- monoclinic Ca₃B₂S₆ (C2/c): r2SCAN electrons per atom (filled shells, B 2p) 2.3, electrons per atom (filled shells, S 3p) 4.9, band centre from the valence band top (filled shells, S 3p) -2.48 eV
- monoclinic Mg₅Zn₁₂Al₂ (C2/m): r2SCAN volume 16.7 Å³/atom